Computed values

Task: estimate the harmonic transition-state theory on RPBE//rev-vdW-DF2 result for the elementary step CH3CH2CHCH2* + * → CH3CHCHCH2* + H* on Ir(111).
Answer: log10 of the forward rate constant in s⁻¹ (200 °C) 6.5, log10 of the forward rate constant in s⁻¹ (300 °C) 7.6, log10 of the forward rate constant in s⁻¹ (400 °C) 8.4, log10 of the backward rate constant in s⁻¹ (300 °C, per site at unit coverages) 5.3 and log10 of the reaction probability per collision from the gas (300 °C) -7.5

Q: What does HSE06 on r2SCAN geometries give for an O atom (bonded to 2 In and 2 Zn at 1.94 to 2.36 Å) in amorphous oxide of In and Zn in the atomic ratio 1:2 (melt-quench model no. 2, without defects) (remark: such values missed their lab check; a learned potential made the glass)?
A: The quadrupole coupling C_Q of ¹⁷O is -3.05 MHz.